DFT results

1. CdC2N2S2 (C2/c), same cell size and shape as CaC2N2S2: r²SCAN calculated band gap 1.85 eV
2. Sc8SnSi3N2 (Amm2): HSE06 calculated band gap 0.00 eV
3. Ca2Ti2As2OCl2 (I4/mmm), +0.75% biaxial strain in the (001) plane: HSE06 calculated band gap 0.00 eV
4. Mo2S2SeTe (P3m1), biaxial ε_∥ = -3%, (0001) plane: rev-vdW-DF2 calculated band gap 0.64 eV